We ran TASK on ZnMgS₂ in Pmc2₁ (-3.6% uniaxial deformation along [010], cell otherwise fixed) and found that its hole conductivity effective mass (directional harmonic mean) is 0.764 mₑ. We ran r2SCAN+rVV10 on SnGe3Se2Te2 in R3m and found that its hole conductivity effective mass (directional harmonic mean) is 0.183 mₑ. We ran DFT-PBEsol on InNbO4 in P2/c (+1% biaxial strain in the (001) plane) and found that its hole conductivity effective mass (directional harmonic mean) is 1.959 mₑ, its strain energy E_s is 1.786 meV/atom and its average in-plane stress (σ_xx + σ_yy)/2 (tensile > 0) is 2.649 GPa. When C₇H₃F₂N in P2₁/m (under 3 GPa) is calculated with r2SCAN+D3(BJ) (remark: doubtful), the hole conductivity effective mass (directional harmonic mean) is 2.351 mₑ. We ran r2SCAN-L on PbH3Br in Cmc21 (at 2.5 GPa) (remark: doubtful) and found that its hole conductivity effective mass (directional harmonic mean) is 0.949 mₑ. We ran DFT-r2SCAN on Tl₂LaAcTe₃Se in C2/m (under biaxial strain of -1% in the (001) plane) and found that its hole conductivity effective mass (directional harmonic mean) is 0.312 mₑ, its strain energy E_s is 1.211 meV/atom and its average in-plane stress (σ_xx + σ_yy)/2 (tensile > 0) is -0.510 GPa. When ScNa₂SbS₄ in P2/m is calculated with DFT-HSE06 (remark: doubtful), the hole conductivity effective mass (directional harmonic mean) is 0.735 mₑ. We ran MS1 on CrAgRb₂I₆ in P3̄m1 (remark: doubtful) and found that its hole conductivity effective mass (directional harmonic mean) is 1.866 mₑ.